Computed values

r²SCAN+DMFT at 600 K with a fixed double counting, paramagnetic gives chromium aluminum carbide MAX phase (double counting: fixed, bands: r2scan, kelvin: 600) a DMFT bandgap Eg in the PM phase of 0.0 eV and a mass enhancement m*/m from DFT+DMFT of 1.38. When Cr2AlC (MAX phase, P63/mmc) is measured, the band gap is 0 eV (a metal, no gap). r²SCAN+rVV10 predicts that monoclinic HfIrSiTe6 (P21/m) has a formation energy per atom of -0.50 eV per atom. DFT-HSE06 predicts that orthorhombic metaboric acid (Pca21) has a calculated energy gap of 9.43 eV. DFT-r2SCAN gives tetragonal ScSi2O6 (I4/mcm) (remark: the magnetic order is undecided) a total magnetic moment per atom of 0.11 μ_B/atom. DFT-r2SCAN gives Ti4NbN4 (I4/m) a modulus of rigidity of 155.1 GPa and an E-modulus of 389 GPa. DFT-r2SCAN predicts that trigonal YCu3Ge2 (P-3m1) has a formation energy per atom of -0.38 eV per atom. DFT-r2SCAN predicts that orthorhombic CaNiN2 (Ibam) (remark: the magnetic order is undecided) has a total magnetic moment per atom of 0.01 μ_B/atom. r²SCAN+U gives RaCu2O3 (I41/amd) a ρ of 7.42 g/cm³ and a decomposition energy (negative if stable) of 23 meV per atom.